Task: estimate the HSE06 result for Al-site Mg next to Al-site Mg in corundum (aluminum(III) oxide) (lowest-energy structure taken separately for each charge) (remark: the supercell may bias an open shell's anisotropy; not checked against measurements).
Answer: defect level E(0/-1) − E_v, hydrostatic strain with ΔV/V₀ = -1.5% 0.852 eV, defect level E(0/-1) − E_v, hydrostatic strain with ΔV/V₀ = +1.5% 0.868 eV, Fermi level above E_V at which the stable charge state changes between 0 and -1, with -2% biaxial strain in the (001) plane 0.809 eV, Fermi level above E_V at which the stable charge state changes between 0 and -1, with +2% biaxial strain in the (001) plane 0.736 eV, defect level E(0/-1) − E_v in the most stable orientation, uniaxially stressed along [100] to -1% strain 0.864 eV and defect level E(0/-1) − E_v in the most stable orientation, uniaxially stressed along [100] to +1% strain 0.839 eV

Q: What does ωB97M-V without VV10//ωB97X-D3(BJ) give for gaseous MoF5(NiPr2) (name: (diisopropylamido)pentafluoromolybdenum) (remark: not checked against measurements)?
A: The mean static electronic polarizability volume α′ is 19.9 Å³.

Q: What does HISS give for one N atom replacing one O atom in amorphous Ga-Zn oxide (Ga:Zn atomic ratio 2:1) (originally four-coordinate O site, 1.94 Å to Ga, 1.97 Å to Zn, 1.98 Å to Zn, 2.13 Å to Ga) (remark: a learned potential made the glass; not checked against measurements, and a related check on crystals missed; one site in one model; includes a lasting rearrangement of the glass)?
A: The E_CBM - E(-/+) is 2.13 eV and the E(-/+) - E_VBM is 1.88 eV.

Task: estimate the LDA + Kubo-Greenwood on PBEsol geometries result for randomly placed Ti atoms on Al sites in IrAl (Pm-3m) (2.8 per 100 lattice sites, or 6% of the Al sites, atoms at rest, averaged over directions) (remark: the extrapolation to zero broadening is over 20% unsure; spin-orbit coupling, which is left out, would probably raise it).
Answer: residual electrical resistivity 45.7 uOhm cm and residual resistivity per unit defect concentration 16 μΩ cm per % of sites